At the r2SCAN level, Sr$_2$RuGa$_3$ [P6$_3$/mmc] shows a bulk modulus of 56 GPa.
At the r2SCAN level, PdPtSn$_2$ [P2$_1$/m] shows a mean Bader charge (Pd) of -0.59 e, a mean Bader charge (Pt) of -0.96 e and a mean Bader charge (Sn) of 0.78 e.
According to r2SCAN+U, CePu$_2$O$_6$ [P-3m1] has an electrons per atom (filled shells, Ce 5d) of 1.4, a band centre from the valence band top (filled shells, Ce 5d) of -3.43 eV, an electrons per atom (filled shells, Ce 4f) of 0.8, a band centre from the valence band top (filled shells, Ce 4f) of -1.84 eV, an electrons per atom (filled shells, Pu 6d) of 1.3 and a band centre from the valence band top (filled shells, Pu 6d) of -3.52 eV.
At the HSE06 level, Pb$_4$SeCl$_6$ [Cm] shows a computed band gap of 2.85 eV.
According to r2SCAN, Hf2TiPdN [P4/mmm] has an electrons per atom (filled shells, N 2p) of 4.1 and a band centre from the Fermi level (filled shells, N 2p) of -5.62 eV.
According to r2SCAN+U, Na$_4$CrO$_4$ [P-1] has a mean Bader charge (Na) of 0.86 e, a mean Bader charge (Cr) of 1.91 e and a mean Bader charge (O) of -1.34 e.
At the r2SCAN+rVV10 level, C$_{14}$H$_{14}$N$_2$O$_2$S [P-1] shows a volume of 9.4 Å³/atom.
At the r2SCAN+rVV10 level, PuMg$_2$Sb$_2$ [P-3m1] shows a volume of 28.0 Å³/atom.